Calculated properties

| formula | symmetry | system | functional | d_max from Ga to its first coordination shell [angstrom] | strain perpendicular to the (001) plane [%] |
|---|---|---|---|---|---|
| Ga4Al2SbPAs4 | C2, No. 5 | (001)-plane biaxial strain: +2% | DFT (PBEsol) | 2.600 | -1.913 |